- ordered SnSe0.25S0.75 in P-1, triclinic: r²SCAN0 (remark: doubtful: it includes the strain energy of another functional's geometry) configurational energy relative to the ordered Cm structure containing 50% unlike pairs -0.168 meV atom⁻¹
- Ag2CdSiSeTe3 in Aem2, orthorhombic, Cm configuration, 42% heteroatomic pairs: hybrid DFT (HSE06) configurational energy relative to the ordered Cm structure containing 50% unlike pairs 0.669 meV atom⁻¹